Simulation summary

PBE run on AuVS2 (P-6m2), (11-20) surface finished: work function = 4.70 eV
r2SCAN+rVV10 run on YScAu2 (Fm-3m), (110) surface finished: work function = 3.52 eV